We ran rev-vdW-DF2 on Al(CH3CH(CH2)CH3)* on Al/Rh-terminated RhAl(110) and found that its nearest surface Rh distance from adsorbate Al is 2.46 Å, its minimum Al-Al bond length between adsorbate and surface is 2.91 Å, its Al–C bond length in the adsorbate is 1.97 Å and its maximum C-C bond length within the adsorbate is 1.54 Å.